First-principles data

| Compound | Space group | Case | Method | Remark | Result |
|---|---|---|---|---|---|
| MoWSe4 | #12 | two-dimensional structure, 2-layer slab | PBE+D3(BJ) | - | energy of cleavage 0.59 J/m2 |
| Na3LiS4 | #187 | - | GGA-PBEsol | - | softest optical mode frequency at q = 0 (negative if unstable) -48.15 cm⁻¹ |
| SiGe | #44 | neutral Li in an interstitial position (Li_{i}), -1.2% biaxial (110) strain, 32-atom supercell, Si-rich conditions | GGA-PBEsol | doubtful: it includes the strain energy of another functional's geometry | defect formation enthalpy ΔHf 0.22 eV |
| HfTa3Se7O | #25 | - | MACE-MPA-0 (machine-learned potential) | - | V/N 23.5 Å^3/atom |